formula; symmetry; system; theory; remark; result
Br₆C₁₈; Fdd2, #43; -; r2SCAN+D3(BJ); -; lowest q = 0 optical phonon frequency ν_opt (minus sign if imaginary) 14.45 1/cm
C₂Hf₃N; P3̄m1, #164; -; r2SCAN; -; lowest q = 0 optical phonon frequency ν_opt (minus sign if imaginary) 100.4 1/cm
Nb10Cr; C2/m; -; MACE-MPA-0 (machine-learned potential); -; lowest q = 0 optical phonon frequency ν_opt (minus sign if imaginary) 114.9 1/cm
C2H6O6; P21/c; -; PET-MAD-S 1.6+D3(BJ) (machine-learned potential); -; lowest q = 0 optical phonon frequency ν_opt (minus sign if imaginary) 64.67 1/cm
Ca₃FeRuO₈ (calcium iron ruthenium oxide); R3m, #160; -; PET-OMat-S (machine-learned potential); -; lowest q = 0 optical phonon frequency ν_opt (minus sign if imaginary) -164.9 1/cm
La₂Mg₂PSb₂; I4/mmm, #139; -; MACE-MPA-0 (machine-learned potential); -; lowest q = 0 optical phonon frequency ν_opt (minus sign if imaginary) -69.45 1/cm
Y-Hf-Zr-Cu compound YHfZr₆Cu₄; I4mm, #107; -; MACE-MPA-0 (machine-learned potential); -; lowest q = 0 optical phonon frequency ν_opt (minus sign if imaginary) 49.72 1/cm
MgCd₂Zn₂O₅ (magnesium cadmium zinc oxide); P1, #1; -; SevenNet-0 (machine-learned potential); -; lowest q = 0 optical phonon frequency ν_opt (minus sign if imaginary) 60.05 1/cm
TaNbC₂ (tantalum niobium carbide); P6̄m2, #187; at a pressure of 10 GPa; PET-OMAD-S (machine-learned potential); -; lowest q = 0 optical phonon frequency ν_opt (minus sign if imaginary) 158.5 1/cm
Pt-Ni-Cu compound Pt₄NiCu₅; P4/mmm, #123; -; EAM (force field); doubtful: it relaxed to a cell whose proportions differ from the given one's by over 8%; lowest q = 0 optical phonon frequency ν_opt (minus sign if imaginary) 39.16 1/cm
C13H10N4S5; C2; at 1 GPa; rVV10; -; lowest q = 0 optical phonon frequency ν_opt (minus sign if imaginary) -29.54 1/cm
CaAgZnSi2; I-4m2; -; PBEsol; -; lowest q = 0 optical phonon frequency ν_opt (minus sign if imaginary) 88.13 1/cm
α-magnesium; -; +2% equibiaxial strain in (0001); PET-OMat-S (machine-learned potential); -; lowest q = 0 optical phonon frequency ν_opt (minus sign if imaginary) 133.1 1/cm
Na₂NbVS₄ (sodium niobium vanadium sulfide); P6̄m2, #187; -; LDA; -; lowest q = 0 optical phonon frequency ν_opt (minus sign if imaginary) 61.90 1/cm
Ti3Co2Cu3; P-62m; -; EAM (force field); -; lowest q = 0 optical phonon frequency ν_opt (minus sign if imaginary) 53.37 1/cm
MgHg2F6; P-31m; -; PBEsol; -; "lowest q = 0 optical phonon frequency ν_opt (minus sign if imaginary) -28.61 1/cm; direction-averaged optical dielectric constant 3.082; long-wavelength index of refraction (isotropic average) 1.756"
Ag-In compound Ag₈In₃; C2/m, #12; -; MACE-MPA-0 (machine-learned potential); -; lowest q = 0 optical phonon frequency ν_opt (minus sign if imaginary) 40.31 1/cm
CdZnPbO₄ (cadmium zinc lead oxide); P2/m, #10; -; MACE-MPA-0 (machine-learned potential); -; lowest q = 0 optical phonon frequency ν_opt (minus sign if imaginary) -50.67 1/cm
Nb-Cr-Pt compound NbCrPt₆; P6̄m2, #187; -; MACE-MPA-0 (machine-learned potential); -; lowest q = 0 optical phonon frequency ν_opt (minus sign if imaginary) 55.50 1/cm
CsHgAlCl₆ (cesium mercury aluminum chloride); P312, #149; -; PET-OMat-S (machine-learned potential); -; lowest q = 0 optical phonon frequency ν_opt (minus sign if imaginary) 36.58 1/cm
Co-Pd-Cu compound CoPdCu; Imm2, #44; -; EAM (force field); -; lowest q = 0 optical phonon frequency ν_opt (minus sign if imaginary) 129.4 1/cm
Ti-Ni-Bi compound Ti₆NiBi₂; P6̄2m, #189; -; PBEsol; -; lowest q = 0 optical phonon frequency ν_opt (minus sign if imaginary) 80.13 1/cm
Nb-Rh compound NbRh₇; Fm3̄m, #225; -; GFN1-xTB (tight binding); -; lowest q = 0 optical phonon frequency ν_opt (minus sign if imaginary) 103.7 1/cm
CsIO3; R3m; -2.4% biaxial strain in the (0001) plane, other dimensions held; PET-OMat-S (machine-learned potential); -; lowest q = 0 optical phonon frequency ν_opt (minus sign if imaginary) 71.21 1/cm